Crystal; Symmetry; Case; Theory; Remark; Result; experiment
zinc-blende GaAs; -; Ca replacing Ga (Ca_Ga), charge -1, no free-carrier scattering, 1e20 defects/cm³; PBEsol (partly with r²SCAN force constants) + T-matrix and Boltzmann transport; "the same calculation in r2SCAN missed its lab check on dopants that give free carriers; the defect's scattering is probably a little low; from a small supercell, whose images affect the defect strongly"; "lattice thermal conductivity at 200 K 23.2 W/(m K); lattice thermal conductivity at 400 K 13.5 W/(m K); lattice thermal conductivity at 600 K 9.60 W/(m K)"; -
zinc-blende AlAs; F-43m; C on As's site, charge -1, no free-carrier scattering, 1e20 defects/cm³; HSE06 (partly with r²SCAN force constants) + T-matrix and Boltzmann transport; "the same calculation in r2SCAN missed its lab check on dopants that give free carriers; the defect's scattering is probably a little low"; "lattice thermal conductivity at 200 K 66.5 W/(m K); lattice thermal conductivity at 400 K 37.4 W/(m K); lattice thermal conductivity at 600 K 26.4 W/(m K)"; -
C; Fd-3m; Be on a lattice site (Be_C), charge -2, no free-carrier scattering, 1e20 defects/cm³; PBEsol (partly with r²SCAN force constants) + T-matrix and Boltzmann transport; "the same calculation in r2SCAN missed its lab check on dopants that give free carriers; from a small supercell, whose images affect the defect strongly"; "lattice thermal conductivity at 200 K 2830 W/(m K); lattice thermal conductivity at 400 K 950 W/(m K); lattice thermal conductivity at 600 K 666 W/(m K)"; -
3C-SiC; -; Ba replacing C (Ba_C), charge +4, no free-carrier scattering, 1e20 defects/cm³; PBEsol (partly with r²SCAN force constants) + T-matrix and Boltzmann transport; "the same calculation in r2SCAN missed its lab check on dopants that give free carriers; the defect's scattering is probably a little low; from a small supercell, whose images affect the defect strongly"; "lattice thermal conductivity at 200 K 163 W/(m K); lattice thermal conductivity at 400 K 117 W/(m K); lattice thermal conductivity at 600 K 90.9 W/(m K)"; -
wurtzite AlN; -; averaged over directions; r²SCAN + Boltzmann transport (3- and 4-phonon and isotope scattering); only informally compared with measurements; "lattice thermal conductivity at 200 K 743 W/(m K); lattice thermal conductivity at 300 K 345 W/(m K); lattice thermal conductivity at 400 K 222 W/(m K); lattice thermal conductivity at 600 K 130 W/(m K)"; thermal conductivity = 180 W/(m K) (substrate ceramic)
monoclinic HfO2; P21/c; N on O's site, threefold O site, charge -1, no free-carrier scattering, 1e20 defects/cm³, averaged over directions; PBEsol (partly with r²SCAN force constants) + T-matrix and Boltzmann transport; "the same calculation in r2SCAN missed its lab check on dopants that give free carriers; the defect's scattering is probably a little low; the host's anharmonic force constants fit less well than usual"; "lattice thermal conductivity at 200 K 21.0 W/(m K); lattice thermal conductivity at 400 K 9.32 W/(m K); lattice thermal conductivity at 600 K 6.22 W/(m K)"; -
cubic BAs; -; Sb replacing B (Sb_B), charge +2, no free-carrier scattering, 1e20 defects/cm³; PBEsol (partly with r²SCAN force constants) + T-matrix and Boltzmann transport; "the same calculation in r2SCAN missed its lab check on dopants that give free carriers; from a small supercell, whose images affect the defect strongly"; "lattice thermal conductivity at 200 K 182 W/(m K); lattice thermal conductivity at 400 K 124 W/(m K); lattice thermal conductivity at 600 K 98.5 W/(m K)"; -
beta-Ga2O3; C2/m; Au on Ga's site, octahedral Ga site, charge +2, no free-carrier scattering, 1e20 defects/cm³, averaged over directions; PBEsol (partly with r²SCAN force constants) + T-matrix and Boltzmann transport; "the same calculation in r2SCAN missed its lab check on dopants that give free carriers; the defect's scattering is probably a little low"; "lattice thermal conductivity at 200 K 21.8 W/(m K); lattice thermal conductivity at 400 K 10.8 W/(m K); lattice thermal conductivity at 600 K 7.25 W/(m K)"; -
diamond-cubic Ge; Fd-3m; Hf on a lattice site (Hf_Ge), neutral, Hf relaxed off the site, like an interstitial beside a vacancy, 1e20 defects/cm³; r²SCAN + T-matrix and Boltzmann transport; "this method missed its lab check; rough, as its electronic state depends on the k-points"; "lattice thermal conductivity at 200 K 21.3 W/(m K); lattice thermal conductivity at 400 K 14.5 W/(m K); lattice thermal conductivity at 600 K 11.4 W/(m K)"; -
diamond cubic Si; -; Sc on a lattice site (Sc_Si), charge +1, Sc relaxed off the site, no free-carrier scattering, 1e20 defects/cm³; r²SCAN + T-matrix and Boltzmann transport; "this method missed its lab check on dopants that give free carriers; rough, as its electronic state depends on the k-points; rough, as an atom is too loosely held to be harmonic; sensitive to a small gap between the defect's levels"; "lattice thermal conductivity at 200 K 75.1 W/(m K); lattice thermal conductivity at 400 K 45.0 W/(m K); lattice thermal conductivity at 600 K 33.6 W/(m K)"; -
zincite (ZnO); -; Sb replacing Zn (Sb_Zn), charge +3, no free-carrier scattering, 1e20 defects/cm³, averaged over directions; HSE06 (partly with r²SCAN force constants) + T-matrix and Boltzmann transport; "the same calculation in r2SCAN missed its lab check on dopants that give free carriers; the defect's scattering is probably a little low; the change in the bonds probably reaches beyond the atoms calculated"; "lattice thermal conductivity at 200 K 39.2 W/(m K); lattice thermal conductivity at 400 K 21.5 W/(m K); lattice thermal conductivity at 600 K 14.9 W/(m K)"; -
zinc-blende InAs; -; interstitial H atom (H_i), charge +1, no free-carrier scattering, 1e20 defects/cm³; r²SCAN + T-matrix and Boltzmann transport; "this method missed its lab check on dopants that give free carriers; the defect's scattering is probably a little low; the host's gap nearly or wholly closes in this functional; rough, as an atom is too loosely held to be harmonic"; "lattice thermal conductivity at 200 K 17.1 W/(m K); lattice thermal conductivity at 400 K 9.69 W/(m K); lattice thermal conductivity at 600 K 6.71 W/(m K)"; -
sapphire (Al2O3); -; Sn replacing Al (Sn_Al), charge +1, no free-carrier scattering, 1e20 defects/cm³, averaged over directions; HSE06 (partly with r²SCAN force constants) + T-matrix and Boltzmann transport; "the same calculation in r2SCAN missed its lab check on dopants that give free carriers; the defect's scattering is probably a little low"; "lattice thermal conductivity at 200 K 45.4 W/(m K); lattice thermal conductivity at 400 K 20.9 W/(m K); lattice thermal conductivity at 600 K 14.2 W/(m K)"; -
rock-salt MgO; -; Mn replacing Mg (Mn_Mg), neutral, 5 unpaired electrons, 1e20 defects/cm³; HSE06 (partly with r²SCAN force constants) + T-matrix and Boltzmann transport; "the same calculation in r2SCAN missed its lab check; leaves out scattering by the defect's spin or reorientation"; "lattice thermal conductivity at 200 K 71.0 W/(m K); lattice thermal conductivity at 400 K 34.8 W/(m K); lattice thermal conductivity at 600 K 22.3 W/(m K)"; -
β-Si3N4; P6_3/m; Fe replacing Si (Fe_Si), charge -1, 5 unpaired electrons, no free-carrier scattering, 1e20 defects/cm³, averaged over directions; HSE06 (partly with r²SCAN force constants) + T-matrix and Boltzmann transport; "the same calculation in r2SCAN missed its lab check on dopants that give free carriers; the defect's scattering is probably a little low; leaves out scattering by the defect's spin or reorientation; this method makes the pure crystal's conductivity far too high"; "lattice thermal conductivity at 200 K 139 W/(m K); lattice thermal conductivity at 400 K 73.7 W/(m K); lattice thermal conductivity at 600 K 52.1 W/(m K)"; -
wurtzite GaN; -; interstitial F atom (F_i), charge -1, no free-carrier scattering, 1e20 defects/cm³, averaged over directions; PBEsol (partly with r²SCAN force constants) + T-matrix and Boltzmann transport; "the same calculation in r2SCAN missed its lab check on dopants that give free carriers; the defect's scattering is probably a little low"; "lattice thermal conductivity at 200 K 238 W/(m K); lattice thermal conductivity at 400 K 116 W/(m K); lattice thermal conductivity at 600 K 77.7 W/(m K)"; -
ZnInGaO4; R3m; Zr on In's site, ordered model, charge +1, no free-carrier scattering, 1e20 defects/cm³, averaged over directions; HSE06 (partly with r²SCAN force constants) + T-matrix and Boltzmann transport; "the same calculation in r2SCAN missed its lab check on dopants that give free carriers; the defect's scattering is probably a little low; the change in the bonds probably reaches beyond the atoms calculated; the real, disordered material conducts heat much less well"; "lattice thermal conductivity at 200 K 39.8 W/(m K); lattice thermal conductivity at 400 K 16.8 W/(m K); lattice thermal conductivity at 600 K 10.6 W/(m K)"; -
zinc-blende ZnSe; F-43m; Sn replacing Zn (Sn_Zn), charge +2, no free-carrier scattering, 1e20 defects/cm³; PBEsol (partly with r²SCAN force constants) + T-matrix and Boltzmann transport; "the same calculation in r2SCAN missed its lab check on dopants that give free carriers; the defect's scattering is probably a little low; the change in the bonds probably reaches beyond the atoms calculated"; "lattice thermal conductivity at 200 K 22.0 W/(m K); lattice thermal conductivity at 400 K 11.0 W/(m K); lattice thermal conductivity at 600 K 7.04 W/(m K)"; -
zinc-blende GeSi; F-43m; Ni on Si's site, ordered model, neutral, 1e20 defects/cm³; PBEsol (partly with r²SCAN force constants) + T-matrix and Boltzmann transport; "the same calculation in r2SCAN missed its lab check; rough, as its electronic state depends on the k-points; the real, disordered material conducts heat much less well; the force constants are rough; sensitive to a small gap between the defect's levels"; "lattice thermal conductivity at 200 K 28.1 W/(m K); lattice thermal conductivity at 400 K 19.6 W/(m K); lattice thermal conductivity at 600 K 15.6 W/(m K)"; -
rutile SnO2; -; Zr replacing Sn (Zr_Sn), neutral, 1e20 defects/cm³, averaged over directions; HSE06 (partly with r²SCAN force constants) + T-matrix and Boltzmann transport; the same calculation in r2SCAN missed its lab check; "lattice thermal conductivity at 200 K 73.5 W/(m K); lattice thermal conductivity at 400 K 31.9 W/(m K); lattice thermal conductivity at 600 K 20.3 W/(m K)"; -
cubic InP; F-43m; Ti replacing In (Ti_In), charge +1, no free-carrier scattering, 1e20 defects/cm³; HSE06 (partly with r²SCAN force constants) + T-matrix and Boltzmann transport; "the same calculation in r2SCAN missed its lab check on dopants that give free carriers; the defect's scattering is probably a little low"; "lattice thermal conductivity at 200 K 40.6 W/(m K); lattice thermal conductivity at 400 K 23.9 W/(m K); lattice thermal conductivity at 600 K 17.0 W/(m K)"; -
BN; F-43m; La replacing B (La_B), neutral, 1e20 defects/cm³; r²SCAN + T-matrix and Boltzmann transport; this method missed its lab check; "lattice thermal conductivity at 200 K 295 W/(m K); lattice thermal conductivity at 400 K 233 W/(m K); lattice thermal conductivity at 600 K 209 W/(m K)"; -
zinc-blende BP; F-43m; Mo on B's site, charge -1, no free-carrier scattering, 1e20 defects/cm³; PBEsol (partly with r²SCAN force constants) + T-matrix and Boltzmann transport; "the same calculation in r2SCAN missed its lab check on dopants that give free carriers; from a small supercell, whose images affect the defect strongly"; "lattice thermal conductivity at 200 K 201 W/(m K); lattice thermal conductivity at 400 K 107 W/(m K); lattice thermal conductivity at 600 K 79.0 W/(m K)"; -
bromellite (BeO); -; S replacing O (S_O), neutral, 1e20 defects/cm³, averaged over directions; r²SCAN + T-matrix and Boltzmann transport; this method missed its lab check; "lattice thermal conductivity at 200 K 338 W/(m K); lattice thermal conductivity at 400 K 161 W/(m K); lattice thermal conductivity at 600 K 107 W/(m K)"; -
monoclinic ZrO2; -; Mg replacing Zr (Mg_Zr), charge -2, no free-carrier scattering, 1e20 defects/cm³, averaged over directions; PBEsol (partly with r²SCAN force constants) + T-matrix and Boltzmann transport; "the same calculation in r2SCAN missed its lab check on dopants that give free carriers; the defect's scattering is probably a little low; the host's anharmonic force constants fit less well than usual"; "lattice thermal conductivity at 200 K 13.6 W/(m K); lattice thermal conductivity at 400 K 7.11 W/(m K); lattice thermal conductivity at 600 K 5.05 W/(m K)"; -
c-In2O3; -; interstitial F atom (F_i), charge -1, no free-carrier scattering, 1e20 defects/cm³; HSE06 (partly with r²SCAN force constants) + T-matrix and Boltzmann transport; "the same calculation in r2SCAN missed its lab check on dopants that give free carriers; the defect's scattering is probably a little low"; "lattice thermal conductivity at 200 K 19.8 W/(m K); lattice thermal conductivity at 400 K 8.85 W/(m K); lattice thermal conductivity at 600 K 6.01 W/(m K)"; -